r2SCAN run on O vacancy with 2 N in place of 2 O beside it near the interface of amorphous Al2O3 on bixbyite In2O3(001), 0.1 angstroms inside the Al₂O₃ (amorphous) from interface 1 (remark: one site in one model; includes a wider rearrangement of the stack; the same calculation in HSE06 missed its lab check) finished: ε(+2/0) above E_V of bixbyite In₂O₃ = 0.94 eV